Crystal, Space group, Case, Theory, Density of states within about 0.2 eV of the Fermi level [states/eV per atom]
ordered Zr0.5Ti0.5Si, "Pmc2_1, no. 26", "(010) slab, 5.1 Å film", DFT (LDA), 1.171
PtGe4, "P4/nbm, no. 125", -, DFT-r2SCAN, 0.367
Ga5N2P2As, "R3m, no. 160", -, DFT (LDA), 0.061
AuSn2, "Pbca, no. 61", "(100) slab, 6.9 Å film", DFT (LDA), 0.460
HfNbAl6, "C2/m, no. 12", "(010) slab, 7.8 Å film", DFT-r2SCAN, 0.526
SrFe2As2 (Sr-122), "I4/mmm, no. 139", -, DFT-PBEsol, 0.579
VSn2SSe5, "Cm, no. 8", "isolated sheet, 1 layer", DFT (LDA), 0.303
1T-Nb2CS2, "P-3m1, no. 164", "isolated sheet, 1 layer", PBE+rVV10L, 0.280